DFT results

Within r²SCAN+U, Cs2TlNpCl6 (Pmmn) is found to have a Js of 0.12 T. Within r²SCAN+rVV10, La₃SbAsO (P2₁/m, No. 11) is found to have a Js of 0.014 T and a spin polarization ratio at the Fermi level of -20 %. Within r²SCAN+U, Rb₃Cu₂F₆ (I4/mmm, No. 139) is found to have a Js of 0.063 T and a spin polarization ratio at the Fermi level of -100 %. K₂Pa₂Se₅ (Cmce, No. 64) was studied in r²SCAN+rVV10, where its Js equals 0.094 T.